| formula | space group | system | method | remark | result | experiment |
|---|---|---|---|---|---|---|
| C₆H₁₆Al₂Cl₄N₂ | P1̄ | - | HSE06+D3(BJ) | - | effective mass of electrons 1.03 mₑ | - |
| As₂SO₂ | P1 | P1 order with 44% unlike pairs | LDA | doubtful: it relaxed to a cell whose proportions differ from the given one's by over 8% | formation energy -0.85 eV/atom | - |
| GaIn₃AlN₅ | Imm2 | - | DD-PBE0 | - | calculated energy band gap 1.31 eV | - |
| Rh₂CoPtAl₄ | R3̄m | +2% biaxial strain in the (0001) plane | r2SCAN | doubtful | energy difference ΔE with respect to the unstrained lattice 12.71 meV per atom; average of the two in-plane principal stresses (tension taken as positive) 7.482 GPa | - |
| TaTi₂Se₆ | C2/m | -3.6% biaxial strain in the (001) plane | BEEF-vdW | - | density of states N(E) averaged over approximately EF ± 0.2 eV 0.464 states/eV per atom; energy difference ΔE with respect to the unstrained lattice 11.14 meV per atom; average of the two in-plane principal stresses (tension taken as positive) -1.954 GPa | - |
| Pd5Cu | P-62m | - | MACE-MPA-0 (machine-learned potential) | - | bulk elastic modulus 142 GPa | - |
| ZrRuFeSn | F4̄3m | on the lattice of ZrRuFeGe | WC | - | density of states N(E) averaged over approximately EF ± 0.2 eV 0.138 states/eV per atom; largest atomic spin magnetic moment 0.000 Bohr magnetons | - |
| NiAu₆In₂ | C2/m | - | BLYP | - | calculated energy band gap 0.00 eV | - |
| C₇H₇ClO₄ | P1̄ | at 0.5 GPa | HSE06+D3(BJ) | - | calculated smallest direct gap 3.890 eV | - |
| La₄In₂O | I4/mmm | - | MACE-MPA-0 (machine-learned potential) | - | lowest q = 0 optical phonon frequency ν_opt (minus sign if imaginary) 39.92 1/cm | - |
| B2 LaIn | - | - | r2SCAN | - | C44 39.95 GPa; ν (Hill average) 0.311; longitudinal wave velocity of the polycrystalline aggregate 3.447 km/s; transverse sound velocity vt of the polycrystalline aggregate 1.806 km/s; elastic Debye temperature θD 191.4 K | - |
| Co₃Pt₂Si₅ | C2/m | - | r2SCAN | - | lattice parameter along the a axis 13.27 Å; unit-cell parameter b 3.562 Å; unit-cell parameter c 5.525 Å; mass density 9.469 g/cm³; mean NN distance 2.286 Å; conventional-cell β 108.2 ° | - |
| Zr₃Nb₃Ir₂ | Pmm2 | - | HSE06 | - | lowest q = 0 optical phonon frequency ν_opt (minus sign if imaginary) 111.8 1/cm | - |
| SrLaGaO₄ | I4mm | - | GW (G0W0 from r2SCAN) | - | calculated smallest direct gap 5.337 eV | - |
| CdSiP₂ | I4̄2d | -2.4% uniaxial strain along [110] | WC | - | hole conductivity effective mass (directional harmonic mean) 0.286 mₑ | unstrained CdSiP2 (chalcopyrite, I-42d): hole mass = 0.7 m_e |
| Sc2MoO6 | I-42m | - | WC | - | atomic volume 12.0 Å^3/atom | - |
| D03 Cu₃Al | - | - | SCAN+rVV10 | - | density of states N(E) averaged over approximately EF ± 0.2 eV 0.251 states/eV per atom; mean Fermi speed 12.29 10⁵ m/s | - |
| TiPt₂Al | P4/mmm | -3% biaxial strain in the (001) plane | HSE06 | - | calculated energy band gap 0.00 eV | - |
| Ni₄Cu₅ | I4/mmm | - | MACE-MPA-0 (machine-learned potential) | - | bulk elastic modulus 151 GPa | - |
| VSTe | I212121 | - | PBEsol | - | net magnetization 0.33 μ_B/atom | - |
| CsPbH | P21/m | - | HSE03 | - | calculated smallest direct gap 0.650 eV | - |
| CoNiRu | P3m1 | - | r2SCAN | - | density of states N(E) averaged over approximately EF ± 0.2 eV 1.093 states/eV per atom; mean Fermi speed 3.432 10⁵ m/s; spin polarization near the Fermi level -13.09 %; largest atomic spin magnetic moment 1.893 Bohr magnetons | - |
| LaTaO4 | I41/a | at 10 GPa | r2SCAN | - | ΔV/V -7.281 % | - |
| CsSnPBr₆ | P312 | - | TM | - | formation energy -0.90 eV/atom | - |
| CaSc₂FeO₆ | R3̄ | - | HSE06 | - | calculated energy band gap 2.98 eV | - |
| Ta₇Pt₆ | R3̄m | -1.5% uniaxial strain along [11-20], other dimensions held | r2SCAN | - | calculated energy band gap 0.00 eV | - |
| SrMnIrAs₂ | F222 | +0.8% uniaxial strain along [001] | SevenNet-l3i5 (machine-learned potential) | - | atomic volume 20.2 Å^3/atom | - |
| Cu5In2Sn | I4/mmm | - | PBEsol | - | atomic volume 15.4 Å^3/atom | - |
| Cs4Au2PBi | Amm2 | on the lattice of Cs4Ag2PBi | HSE06 | - | calculated smallest direct gap 1.535 eV; median optical transition energy 3.778 eV | - |
| Cs₃CrO₈ | I4̄2m | - | PBEsol | - | reflectance at 589 nm 13.41 %; n at 589 nm 2.154; extinction coefficient κ (λ = 589 nm) 0.056; n at 193 nm 1.764; extinction coefficient κ (λ = 193 nm) 0.476 | - |
| Rh₂CoBi | I4/mmm | - | PBEsol | - | mass density 13.06 g/cm³; mean NN distance 2.741 Å; lattice parameter along the a axis 4.021 Å; unit-cell parameter c 7.454 Å; average distance from the Bi site to its 12 nearest neighbors 2.775 Å | - |
| CaMnF₆ | C2/m | - | PET-OMat-S+D3(BJ) (machine-learned potential) | - | polycrystalline shear modulus in the Voigt-Reuss-Hill approximation 21.13 GPa; Hill-averaged Young's modulus 46.11 GPa; energy difference ΔE with respect to the R3̄ phase 6.68 meV per atom; ν (Hill average) 0.091; longitudinal wave velocity of the polycrystalline aggregate 4.106 km/s; transverse sound velocity vt of the polycrystalline aggregate 2.754 km/s | - |